First-principles data

## TaVSe5 (Pmn21)
rev-vdW-DF2 results
V2Se5–Ta2Se5 mixing energy (Pmmn endmembers as reference): 5.417 meV/atom